Li4AgCu in Amm2 was studied in DFT (LDA), where its mean density of states in a window of roughly ±0.4 eV centred on E<sub>F</sub> equals 0.352 states/eV per atom.
Substitutional potassium on the strontium site in BaPtSrZn in R3m, no. 160 (1 in every 7 substituted) was studied in r2SCAN+SOC, where its mean density of states in a window of roughly ±0.4 eV centred on E<sub>F</sub> equals 0.669 states/eV per atom.
SSe<sub>7</sub>Sn<sub>3</sub>Ta in Pm, no. 6 was studied in rev-vdW-DF2, where its mean density of states in a window of roughly ±0.4 eV centred on E<sub>F</sub> equals 0.213 states/eV per atom.
Substitutional molybdenum on the copper site in chalcopyrite BCuS<sub>2</sub> (1 in every 10 substituted) was studied in DFT-PBEsol, where its net spin magnetic moment per cell equals 1 μB and its largest single-site spin moment (m<sub>max</sub>) equals 0.368 μB.
Within hybrid DFT (HSE06), a neutral gold interstitial in Au<sub>2</sub>Pt in I4/mmm, no. 139 (simulation box of 27 atoms) (remark: doubtful) is found to have a mean density of states in a window of roughly ±0.4 eV centred on E<sub>F</sub> of 0.395 states/eV per atom.
A nanosheet of ordered W<sub>0.5</sub>Mo<sub>0.5</sub>S<sub>2</sub> in Pc, no. 7 (1-layer-thick film) was studied in MS-PBEl, where its electron affinity equals 3.91 eV.
CoPtCuAl5 in P4mm was studied in DFT-PBEsol, where its elastic modulus C<sub>13</sub> equals 115.9 GPa, its elastic modulus C<sub>33</sub> equals 164.4 GPa, its elastic modulus C<sub>44</sub> equals 54.31 GPa, its largest single-site spin moment (m<sub>max</sub>) equals 0.183 μB, its Voigt-Reuss-Hill Poisson ratio ν<sub>VRH</sub> equals 0.336 and its longitudinal wave speed c<sub>L</sub> in a polycrystal equals 5.275 km s⁻¹.
Within HISS, EuIrSn<sub>2</sub> (010) in Cmcm, no. 63 (5.5 Å thick film) is found to have a mean density of states in a window of roughly ±0.2 eV centred on E<sub>F</sub> of 0.489 states/eV per atom, a spin polarization near the Fermi level of 12.03 % and a largest single-site spin moment (m<sub>max</sub>) of 6.981 μB.
Substitutional barium on the strontium site in Au<sub>2</sub>CaSn<sub>2</sub>Sr in P-3m1, no. 164 (1 in every 6 substituted) was studied in DFT-PBEsol (remark: doubtful), where its mean density of states in a window of roughly ±0.4 eV centred on E<sub>F</sub> equals 0.388 states/eV per atom.
Substitutional tin on the arsenic site in As<sub>2</sub>CdNa<sub>4</sub> in R-3m, no. 166 (1 in every 14 substituted) was studied in hybrid DFT (HSE06), where its net spin magnetic moment per cell equals 1 μB and its largest single-site spin moment (m<sub>max</sub>) equals 0.274 μB.
Within hybrid DFT (HSE06), Ga substituting for Sn (3-fold site) in SnSTe in R3m (1 in 8) is found to have a mean density of states in a window of roughly ±0.4 eV centred on E<sub>F</sub> of 0.214 states/eV per atom.
In3As2Sb in Cmc21 was studied in DFT-PBEsol, where its min. optical phonon freq. at Γ (imag. as negative) equals 30.90 cm-1.
Ti5Si in Cmmm was studied in DFT (r2SCAN), where its lattice constant a equals 3.908 angstrom, its lattice parameter b equals 12.98 angstrom, its unit-cell parameter c equals 3.814 angstrom, its crystal density equals 4.591 g/cc, its nearest-neighbor distance averaged over all atoms equals 2.732 angstrom and its mean bond length at the Si site for 12-fold coordination equals 2.816 angstrom.
Sc substituting for Y (next to 1 As, 2 P and 3 Te) in Y8AsP3Te4 in R-3m (1 in 16) was studied in HSE12s, where its mean density of states in a window of roughly ±0.4 eV centred on E<sub>F</sub> equals 0.321 states/eV per atom.
CrGa<sub>6</sub>La<sub>2</sub> (110) in Fm-3m, no. 225 (12.6 Å thick film) was studied in DFT (r2SCAN) (remark: not the ground state), where its mean density of states in a window of roughly ±0.2 eV centred on E<sub>F</sub> equals 0.434 states/eV per atom, its spin polarization near the Fermi level equals 8.14 % and its largest single-site spin moment (m<sub>max</sub>) equals 3.769 μB.
Within hybrid DFT (HSE06), substitutional tellurium on the bromine site in a sheet of Br<sub>3</sub>Rh (1 in every 24 substituted) (remark: doubtful) is found to have an ionization potential of 7.00 eV.